First-principles data

With r2SCAN+U+rVV10, we obtain for V3ICl7 (P3m1, trigonal) a N(EF) of 0.31 per eV per atom. With r²SCAN, we obtain for NaPd4As3 (Imm2) a volume-normalized absorption cross section of a small nanosphere in water (400–700 nm) of 21 μm²/μm³ and a volume-normalized absorption cross section of a small nanosphere in water (700–1350 nm) of 6.1 μm²/μm³. Calculations on SrNiPdAs2 (I4/mmm, tetragonal) with r²SCAN yield a shear elastic modulus of 45.2 GPa, an elastic modulus (E) of 118 GPa, a lateral contraction ratio ν of 0.30, a ρ_calc of 7.28 g/cc, a bulk modulus under hydrostatic loading of 99.8 GPa and a universal anisotropy index (5G_V/GR + KV/KR − 6) of 0.19. With r2SCAN+U shifted to the HSE06 gap, we obtain for Li2Ni2PtO6 (C2/m, monoclinic) a n∞ of 2.41, a high-frequency dielectric constant of 5.80, a refractive index at a wavelength of 589 nm of 2.79, a long-wavelength Δn of 0.472, a birefringence at 589 nm of 0.855 and an energy at which direct absorption first reaches 1 per micrometre of 1.99 eV. With r2SCAN+rVV10, we obtain for BiHgTeI (P3m1) an EFG Vzz (Bi) of 6.29 ×10²¹ V/m², an asymmetry parameter of the electric field gradient at Bi of 0.00, a Bi quadrupolar coupling constant CQ (absolute value) of 64.2 MHz, a frequency of the uppermost Bi NQR line of 10.7 MHz, an EFG Vzz (Te) of -2.01 ×10²¹ V/m² and an asymmetry parameter of the electric field gradient at Te of 0.00. Calculations on C16H14O7 (P-1, triclinic) with r2SCAN+rVV10 yield a splitting of the top two valence bands of 0.02 eV. With r²SCAN, we obtain for Sc3Co7Zn2 (R-3m, rhombohedral) a N(EF) of 0.66 per eV per atom. With HSE06, we obtain for PbLa2Cl8 (C2/m, monoclinic) a calculated band gap Eg of 4.56 eV.